| formula | case | theory | remark | electric quadrupole coupling constant C_Q of the O-17 nucleus [MHz] | electric field gradient asymmetry parameter |
|---|---|---|---|---|---|
| low-density a-InGaZnO$_4$ (ρ = 4.75 g/cm³) | O atom (bonded to 1 In and 2 Ga; 2.83 Å from the defect) at an O vacancy holding one H (charge +1; as H on metal; the missing O was bonded to 2 In, 1 Ga and 1 Zn; nearest metals Zn at 2.1 Å, Ga at 2.2 Å, In at 2.6 Å, In at 2.7 Å and Ga at 3.3 Å) | DFT (r2SCAN) | such values missed their lab check; a learned potential made the glass | 3.52 | 0.32 |